{"formula": "LiAgIn4Se6I2", "sg": "No. 1", "xc": "HSE", "remark": "doubtful: it includes the strain energy of another functional's geometry", "mixing energy relative to AgIn2Se3I and LiIn2Se3I in the Cm structure [meV/atom]": -0.617}